First-principles data

NbAu2 (space group P6/mmm), Mo substituting for Nb, 1 in 9 / SG4 / density of states within about 0.4 eV of the Fermi level 0.435 states/eV per atom
YAu₂Ga₂(100) surface (space group P4/nmm), 8.5 Å film / r²SCAN (remark: doubtful: the cells may differ in a second way, such as a distortion that only some of them made, so their differences needn't come from the stated change) / work function 4.0 eV
RuIr₃(110) surface (space group P4/mmm), 3.8 Å film / r2SCAN+SOC / density of states within about 0.2 eV of the Fermi level 1.645 states/eV per atom
VCr₅(010) surface (space group Cmmm), 6.0 Å film / rev-vdW-DF2 / density of states within about 0.2 eV of the Fermi level 1.288 states/eV per atom
dititanium carbide (Ti₂C) (space group I4₁/amd), O(C), 1 in 8 / r²SCAN / substitution energy -3.3 eV
SrAg₂GaS₄(100) surface (space group I4̄2m), 13.5 Å film / PBEsol / work function 6.0 eV
Ga₂PAs, film with its surfaces parallel to the (0001) planes, about 13 Å thick, with In for the outermost Ga / PBEsol / mean distance to the nearest neighbour 2.414 Å / height between the outermost atoms 11.27 Å / distance from a replaced site to the nearest atom of the rest of the film 2.530 Å
MnC6N6H8O2 (space group C2/m), neutral H vacancy (site 3 of 3), 46-atom cell / HSE06 / calculated widest gap near the Fermi level 3.599 eV / calculated gap between filled and empty levels 3.599 eV / net spin moment of the cell 11 μB / largest spin moment on one atom 4.586 μB
RbNbCl6 (space group R-3m), (11-20) surface, 14.4 Å film / HSE06 / calculated band gap 3.3 eV
ScAg₃AsPO₈ (space group Cm) / PBEsol / formation energy -1.6 eV/atom
Mo₂RhCo (space group Pmmm) / r²SCAN / calculated band gap 0.0 eV
CrIr₂Pd(112̄0) surface (space group R3̄m), 4.0 Å film / HSE06 / work function 4.2 eV
Cd₂Hg₃S₃Se₂ (space group Imm2), neutral V(Se) (site 1 of 2), 30-atom cell, from the pure elements / PBEsol / formation energy 1.9 eV
Cs₃HSe₂O₈ phase III / PBEsol / calculated band gap 4.0 eV
Ta₂AuAl (space group P4/mmm) / MACE-MPA-0 (machine-learned potential) / formation energy -0.2 eV/atom
Mn₂Co₃NiAu₂N (space group Fmm2) / PBEsol / density 12.00 g/cm³ / mean distance to the nearest neighbour 2.077 Å / lattice constant a 7.378 Å / lattice constant b 7.471 Å / lattice constant c 7.562 Å / mean distance from Ni to its nearest neighbour 1.959 Å